DFT results

transition-state theory on rev-vdW-DF2//r2SCAN+rVV10 (no better than guessing on published processes) predicts that the initial uptake of bis(tert-butylimido)bis(dimethylamido)molybdenum after the inhibitor pyridine (100 Pa; a full layer wherever it stays) on bare TiN(100) versus amorphous SiO₂ with 4.1 OH per nm² (precursor at 10 Pa) (remark: this method missed its lab check on sticking probabilities; first steps on ideal surfaces, not a film's selectivity; one patch of a glass that a learned potential made; the slab has a lower form; this approach missed its lab check on selectivity; uptake on SiO2 may be too high; uptake on TiN(100) may be too low) has a log₁₀ of the uptake-rate ratio of TiN(100) to SiO₂ at 150 °C of -54.9, a log₁₀ of the uptake-rate ratio of TiN(100) to SiO₂ at 250 °C of -46.6 and a log₁₀ of the uptake-rate ratio of TiN(100) to SiO₂ at 350 °C of -40.9.